With rev-vdW-DF2, we obtain for AlH(CH3)2* dissociating to Al(CH3)2* + H* on Al/Ni-terminated NiAl(110) at 1.2 iPr-dad/nm² (1.64 nm² cell, iPr-dad: 1,4-diisopropyl-1,4-diazabutadiene) (remark: this method missed its lab check on clean surfaces' barriers; the clean surface's cell may differ in width) a coverage-induced shift of the transition-state energy from its clean-surface value, both relative to the gas phase of -0.08 eV.
With transition-state theory with Eckart tunneling on r2SCAN-D4//ωB97X-D3(BJ), we obtain for the gas-phase silylation GeH4 + SiHCl3 → GeH3SiCl3 + H2 (remark: not checked against measurements) a log10 k at 100 °C (high-pressure limit, k in cm³ molecule⁻¹ s⁻¹) of -48.1, a log10 k at 200 °C (high-pressure limit, k in cm³ molecule⁻¹ s⁻¹) of -40.9, a log10 k at 300 °C (high-pressure limit, k in cm³ molecule⁻¹ s⁻¹) of -36.0 and a log10 k at 400 °C (high-pressure limit, k in cm³ molecule⁻¹ s⁻¹) of -32.6.
With HSE06 on r2SCAN geometries, we obtain for an O atom (bonded to 4 Zn; 3.18 Å from the defect) at interstitial H (charge -1; as a hydroxyl; nearest metals Zn at 2.3 Å, Zn at 2.7 Å, Zn at 2.7 Å, Ga at 2.8 Å and In at 2.8 Å) in a-In–Ga–Zn–O with cation ratio In:Ga:Zn = 1:1:4 (remark: such values missed their lab check; a learned potential made the glass; metals trap two of the electrons, and in HSE06 such forms are almost never as stable as charge +1; includes a lasting rearrangement of the glass) a ¹⁷O quadrupole coupling C_Q (eQV_zz/h) of -2.61 MHz.
Calculations on In on Zn's site in MgZn3Se4 (P-43m) (an ordered alloy) with r2SCAN (remark: this charge state isn't settled) yield a closest indium–selenium distance, charge state 0 of 2.75 angstrom and an In off-site displacement, q = 0 of 0.04 angstrom.